First-principles data

amorphous Ga-Zn oxide (Ga:Zn = 1:2), O atom (bonded to 2 Ga and 2 Zn; 3.17 Å from the defect) at an O vacancy holding two H (charge 0; as two H on metals; the missing O was bonded to 2 Ga and 1 Zn; nearest metals Zn at 1.7 Å, Ga at 2.3 Å, Ga at 2.3 Å, Zn at 3.4 Å and Ga at 3.4 Å) by LAK on r2SCAN geometries (remark: such values missed their lab check; a learned potential made the glass) => ¹⁷O quadrupolar coupling constant C_Q 1.75 MHz
a-InZnO (In:Zn = 1:3), O atom (neighbours Zn at 1.95 Å (which has 5 O), Zn at 2.00 Å (4 O), In at 2.11 Å (5 O), In at 2.28 Å (5 O); 3.44 Å from the defect) at an O vacancy holding one H (charge -1; as H on metal; the missing O was bonded to 1 In and 3 Zn; nearest metals Zn at 1.9 Å, Zn at 2.0 Å, Zn at 2.1 Å, In at 2.2 Å and Zn at 3.1 Å) by LAK on r2SCAN geometries (remark: such values missed their lab check; a learned potential made the glass; it may ionize in a larger cell; metals trap two of the electrons, and in HSE06 such forms are almost never as stable as charge +1) => ¹⁷O quadrupolar coupling constant C_Q 1.81 MHz, quadrupole asymmetry parameter η 0.31
amorphous In-Ga-Zn oxide (In:Ga:Zn = 1:3:6), O atom (bonded to 2 Ga and 2 Zn; to 1 Ga and 2 Zn without the defect; 3.23 Å from the defect) at an O vacancy (charge 0; the missing O was bonded to 1 Ga and 2 Zn; nearest metals Zn at 1.3 Å, Ga at 1.6 Å, Ga at 2.8 Å, Zn at 2.9 Å and Zn at 3.4 Å) by LAK on r2SCAN geometries (remark: such values missed their lab check; a learned potential made the glass) => ¹⁷O quadrupolar coupling constant C_Q 2.49 MHz
amorphous indium gallium zinc oxide with an atomic ratio of In:Ga:Zn = 1:2:1, O atom (bonded to 2 Ga and 1 Zn at 1.82 to 1.97 Å), pristine, quenched model 6 by r2SCAN (remark: such values missed their lab check; a learned potential made the glass) => ¹⁷O quadrupolar coupling constant C_Q -4.12 MHz, quadrupole asymmetry parameter η 0.85
a-InGaO (In:Ga = 3:1), O atom (bonded to 3 In and 1 Ga at 1.89 to 2.28 Å), pristine, quenched model 6 by HSE06 on r2SCAN geometries (remark: such values missed their lab check; a learned potential made the glass) => ¹⁷O quadrupolar coupling constant C_Q 1.64 MHz
a-GaZnO (Ga:Zn = 1:1), O atom (bonded to 4 Zn at 1.94 to 2.01 Å), pristine, quenched model 4 by r2SCAN (remark: such values missed their lab check; a learned potential made the glass) => ¹⁷O quadrupolar coupling constant C_Q 2.69 MHz, quadrupole asymmetry parameter η 0.61
amorphous Ga-Zn oxide (Ga:Zn = 2:1), O atom (bonded to 2 Ga and 1 Zn at 1.84 to 2.02 Å), defect-free, quenched sample 6 by r2SCAN (remark: such values missed their lab check; a learned potential made the glass) => ¹⁷O quadrupolar coupling constant C_Q 4.98 MHz, quadrupole asymmetry parameter η 0.21
a-InGaO (In:Ga = 2:1), O atom (neighbours Ga at 1.99 Å (which has 5 O), In at 2.15 Å (5 O), In at 2.22 Å (6 O), In at 2.23 Å (5 O); 2.49 Å from the defect) at an O vacancy holding one H (charge +1; as H on metal; the missing O was bonded to 4 In; nearest metals In at 2.0 Å, In at 2.2 Å, In at 2.3 Å, In at 2.6 Å and In at 3.6 Å) by r2SCAN (remark: such values missed their lab check; a learned potential made the glass) => ¹⁷O quadrupolar coupling constant C_Q 2.48 MHz, quadrupole asymmetry parameter η 0.58
amorphous In-Ga-Zn oxide (In:Ga:Zn = 2:1:3), O atom (bonded to 2 In and 1 Zn; to 3 In and 1 Zn without the defect; 3.27 Å from the defect) at interstitial H (charge -1; as a hydroxyl; nearest metals Zn at 2.4 Å, Zn at 2.5 Å, Ga at 2.5 Å, In at 2.8 Å and Ga at 3.0 Å) by r2SCAN (remark: such values missed their lab check; a learned potential made the glass; metals trap two of the electrons, and in HSE06 such forms are almost never as stable as charge +1; includes a lasting rearrangement of the glass) => ¹⁷O quadrupolar coupling constant C_Q 4.05 MHz, quadrupole asymmetry parameter η 0.29
a-InZnO (In:Zn = 2:1), O atom (bonded to 3 In; 3.44 Å from the defect) at interstitial H (charge -1; as H on metal; nearest metals Zn at 1.6 Å, Zn at 1.8 Å, Zn at 2.9 Å, In at 2.9 Å and In at 3.1 Å) by r2SCAN (remark: such values missed their lab check; a learned potential made the glass; usually not the lowest form at this charge) => ¹⁷O quadrupolar coupling constant C_Q 4.40 MHz, quadrupole asymmetry parameter η 0.41
amorphous In-Ga-Zn oxide (In:Ga:Zn = 3:2:1), O atom (bonded to 3 In and 1 Ga; 3.17 Å from the defect) at an O vacancy (charge +2; the missing O was bonded to 1 In, 1 Ga and 2 Zn; nearest metals In at 2.2 Å, Zn at 2.3 Å, Ga at 2.5 Å, Zn at 2.6 Å and In at 3.6 Å) by HSE06 on r2SCAN geometries (remark: such values missed their lab check; a learned potential made the glass; includes a lasting rearrangement of the glass) => ¹⁷O quadrupolar coupling constant C_Q 3.14 MHz
amorphous InGaZnO4 (cooled at 270 K/ps), O atom (bonded to 3 In and 1 Ga; 3.49 Å from the defect) at an O vacancy with one H 3.0 Å away (charge -1; as H on metal; the missing O was bonded to 1 In, 1 Ga and 1 Zn; the metals nearest to the vacant site are Zn at 1.6 Å, In at 2.0 Å, Ga at 2.5 Å, Zn at 3.1 Å and Zn at 3.5 Å) by HSE06 on r2SCAN geometries (remark: such values missed their lab check; a learned potential made the glass; it may ionize in a larger cell; metals trap two of the electrons, and in HSE06 such forms are almost never as stable as charge +1; includes a lasting rearrangement of the glass) => ¹⁷O quadrupolar coupling constant C_Q 3.56 MHz
amorphous indium gallium zinc oxide with an atomic ratio of In:Ga:Zn = 1:4:1, O atom (bonded to 1 In and 2 Ga at 1.84 to 2.08 Å) (the higher in coupling of 2 such), pristine, quenched model 6 by r2SCAN (remark: such values missed their lab check; a learned potential made the glass) => ¹⁷O quadrupolar coupling constant C_Q 6.54 MHz, quadrupole asymmetry parameter η 0.24
amorphous indium gallium zinc oxide with an atomic ratio of In:Ga:Zn = 2:3:1, O atom (bonded to 3 Ga at 1.87 to 1.95 Å), pristine, quenched model 4 by HSE06 on r2SCAN geometries (remark: such values missed their lab check; a learned potential made the glass) => ¹⁷O quadrupolar coupling constant C_Q 5.87 MHz
amorphous In-Ga oxide (In:Ga = 1:5), O atom (bonded to 3 Ga at 1.79 to 1.98 Å), defect-free, quenched sample 5 by HSE06 on r2SCAN geometries (remark: such values missed their lab check; a learned potential made the glass; the sign means little, as η is near 1) => ¹⁷O quadrupolar coupling constant C_Q 4.27 MHz
amorphous indium gallium zinc oxide with an atomic ratio of In:Ga:Zn = 2:1:1, O atom (bonded to 1 In, 1 Ga and 2 Zn at 1.83 to 2.26 Å), pristine, quenched model 8 by HSE06 on r2SCAN geometries (remark: such values missed their lab check; a learned potential made the glass) => ¹⁷O quadrupolar coupling constant C_Q 3.56 MHz
a-GaZnO (Ga:Zn = 5:1), O atom (bonded to 3 Ga; 2.99 Å from the defect) at interstitial H (charge -1; as a hydroxyl; nearest metals Ga at 2.4 Å, Ga at 2.6 Å, Zn at 2.6 Å, Ga at 2.7 Å and Zn at 2.9 Å) by r2SCAN (remark: such values missed their lab check; a learned potential made the glass; metals trap two of the electrons; includes a lasting rearrangement of the glass) => ¹⁷O quadrupolar coupling constant C_Q 6.05 MHz, quadrupole asymmetry parameter η 0.10
a-GaZnO (Ga:Zn = 1:5), O atom (bonded to 4 Zn; 2.69 Å from the defect) at an O vacancy holding one H (charge +1; as H on metal; the missing O was bonded to 1 Ga and 3 Zn; nearest metals Ga at 1.8 Å, Zn at 2.1 Å, Zn at 2.6 Å, Zn at 2.8 Å and Ga at 3.2 Å) by r2SCAN (remark: such values missed their lab check; a learned potential made the glass) => ¹⁷O quadrupolar coupling constant C_Q -3.02 MHz, quadrupole asymmetry parameter η 0.85
a-Ga2O3, O atom (bonded to 3 Ga; 3.27 Å from the defect) at an O vacancy (charge +2; the missing O was bonded to 3 Ga; nearest metals Ga at 1.9 Å, Ga at 2.1 Å, Ga at 2.4 Å, Ga at 3.5 Å and Ga at 3.5 Å) by HSE06 on r2SCAN geometries (remark: such values missed their lab check; a learned potential made the glass) => ¹⁷O quadrupolar coupling constant C_Q 3.93 MHz
amorphous indium gallium zinc oxide with an atomic ratio of In:Ga:Zn = 2:1:2, O atom (bonded to 1 In, 1 Ga and 1 Zn at 1.83 to 2.25 Å), pristine, quenched model 7 by HSE06 on r2SCAN geometries (remark: such values missed their lab check; a learned potential made the glass) => ¹⁷O quadrupolar coupling constant C_Q 6.04 MHz
amorphous In-Zn oxide (In:Zn = 1:2), O atom (bonded to 1 In and 3 Zn; 3.40 Å from the defect) at an O vacancy (charge 0; the missing O was bonded to 2 In and 2 Zn; nearest metals In at 1.5 Å, Zn at 1.9 Å, Zn at 2.4 Å, In at 2.5 Å and Zn at 2.9 Å) by HSE06 on r2SCAN geometries (remark: such values missed their lab check; a learned potential made the glass; includes a lasting rearrangement of the glass; the sign means little, as η is near 1) => ¹⁷O quadrupolar coupling constant C_Q -2.67 MHz
amorphous In-Ga-Zn oxide (In:Ga:Zn = 4:2:3), O atom (bonded to 2 In, 1 Ga and 1 Zn; 3.16 Å from the defect) at an O vacancy (charge +2; the missing O was bonded to 2 In, 1 Ga and 1 Zn; nearest metals In at 2.1 Å, Zn at 2.3 Å, Ga at 2.5 Å, In at 2.7 Å and In at 3.4 Å) by LAK on r2SCAN geometries (remark: such values missed their lab check; a learned potential made the glass) => ¹⁷O quadrupolar coupling constant C_Q 3.27 MHz
amorphous In-Ga oxide (In:Ga = 1:1), O atom (bonded to 2 In and 1 Ga; 3.88 Å from the defect) at interstitial H (charge -1; as a hydroxyl; nearest metals Ga at 2.6 Å, In at 2.6 Å, In at 2.6 Å, Ga at 3.1 Å and In at 3.2 Å) by HSE06 on r2SCAN geometries (remark: such values missed their lab check; a learned potential made the glass; it may ionize in a larger cell; metals trap two of the electrons, and in HSE06 such forms are almost never as stable as charge +1; includes a lasting rearrangement of the glass) => ¹⁷O quadrupolar coupling constant C_Q 4.59 MHz
amorphous indium gallium zinc oxide with an atomic ratio of In:Ga:Zn = 1:1:2, O atom (bonded to 2 In and 2 Zn; 3.26 Å from the defect) at an O vacancy (charge 0; the missing O was bonded to 2 In and 1 Ga; nearest metals Ga at 1.5 Å, In at 1.7 Å, In at 2.2 Å, Ga at 3.3 Å and Ga at 3.5 Å) by HSE06 on r2SCAN geometries (remark: such values missed their lab check; a learned potential made the glass) => ¹⁷O quadrupolar coupling constant C_Q 2.15 MHz
a-In2O3, O atom (bonded to 4 In; 3.51 Å from the defect) at an O vacancy holding two H (charge +2; as one H on metal and a hydroxyl; the missing O was bonded to 3 In; nearest metals In at 2.2 Å, In at 2.3 Å, In at 2.4 Å, In at 3.2 Å and In at 3.2 Å) by r2SCAN (remark: such values missed their lab check; a learned potential made the glass) => ¹⁷O quadrupolar coupling constant C_Q -2.67 MHz, quadrupole asymmetry parameter η 0.72
a-InZnO (In:Zn = 1:1), O atom (bonded to 2 In and 2 Zn at 2.05 to 2.12 Å), pristine, quenched model 5 by HSE06 on r2SCAN geometries (remark: such values missed their lab check; a learned potential made the glass) => ¹⁷O quadrupolar coupling constant C_Q -3.18 MHz
amorphous indium gallium zinc oxide with an atomic ratio of In:Ga:Zn = 10:1:1, O atom (bonded to 3 In at 2.07 to 2.19 Å), pristine, quenched model 5 by HSE06 on r2SCAN geometries (remark: such values missed their lab check; a learned potential made the glass) => ¹⁷O quadrupolar coupling constant C_Q 5.45 MHz
amorphous indium gallium zinc oxide with an atomic ratio of In:Ga:Zn = 3:1:1, O atom (bonded to 2 In and 2 Ga; 3.90 Å from the defect) at an O vacancy holding one H (charge +1; as H on metal; the missing O was bonded to 3 In; nearest metals In at 2.0 Å, In at 2.1 Å, In at 2.3 Å, Zn at 2.8 Å and Ga at 3.3 Å) by r2SCAN (remark: such values missed their lab check; a learned potential made the glass; includes a lasting rearrangement of the glass) => ¹⁷O quadrupolar coupling constant C_Q -3.56 MHz, quadrupole asymmetry parameter η 0.33
amorphous In-Zn oxide (In:Zn = 5:1), O atom (bonded to 2 In and 2 Zn at 1.91 to 2.34 Å), defect-free, quenched sample 5 by r2SCAN (remark: such values missed their lab check; a learned potential made the glass) => ¹⁷O quadrupolar coupling constant C_Q 1.14 MHz, quadrupole asymmetry parameter η 0.57
amorphous In-Ga-Zn oxide (In:Ga:Zn = 1:1:4), O atom (bonded to 2 In and 2 Zn; 3.31 Å from the defect) at an O vacancy holding two H (charge +2; as one H on metal and a hydroxyl; the missing O was bonded to 2 In and 2 Zn; nearest metals In at 1.9 Å, Zn at 2.1 Å, Zn at 2.2 Å, Ga at 3.1 Å and In at 3.2 Å) by r2SCAN (remark: such values missed their lab check; a learned potential made the glass) => ¹⁷O quadrupolar coupling constant C_Q -2.16 MHz, quadrupole asymmetry parameter η 0.30
amorphous indium gallium zinc oxide with an atomic ratio of In:Ga:Zn = 5:1:3, O atom (bonded to 3 In and 1 Ga at 2.00 to 2.25 Å), pristine, quenched model 6 by HSE06 on r2SCAN geometries (remark: such values missed their lab check; a learned potential made the glass) => ¹⁷O quadrupolar coupling constant C_Q 4.32 MHz
amorphous In-Ga oxide (In:Ga = 1:2), O atom (bonded to 1 In and 3 Ga; 3.38 Å from the defect) at an O vacancy (charge +2; the missing O was bonded to 2 In and 2 Ga; nearest metals In at 2.0 Å, Ga at 2.3 Å, Ga at 2.4 Å, In at 2.5 Å and In at 3.5 Å) by r2SCAN (remark: such values missed their lab check; a learned potential made the glass) => ¹⁷O quadrupolar coupling constant C_Q 1.57 MHz, quadrupole asymmetry parameter η 0.37